Simulation summary

hybrid DFT (HSE06) run on 4H-SiC, Pd replacing Si (Pd(Si)), 4H polytype, charge +1, spin 1/2, on the hexagonal site of Si, about C3v symmetry, nucleus: Si with 4 C at 1.88 to 1.89 Å, 4.63 Å from the atom with the most spin, mean of 3 alike (remark: the isotropic part lacks core polarization) finished: smallest-magnitude principal value of the ²⁹Si hyperfine tensor = -2.89 MHz, ²⁹Si hyperfine parameter A_2 (principal values ordered by magnitude) = -3.00 MHz, silicon-29 hyperfine interaction along the principal axis of strongest coupling = -5.11 MHz
hybrid DFT (HSE06) run on Si-I, In-Cr pair (In(Si)–Cr(i)), charge +1, spin 2, about Cs symmetry, nucleus: Si with 4 Si at 2.33 to 2.41 Å and 1 Cr at 2.56 Å, 2.56 Å from the atom with the most spin (remark: the isotropic part lacks core polarization) finished: smallest-magnitude principal value of the ²⁹Si hyperfine tensor = 7.38 MHz, ²⁹Si hyperfine parameter A_2 (principal values ordered by magnitude) = 7.87 MHz, silicon-29 hyperfine interaction along the principal axis of strongest coupling = 9.67 MHz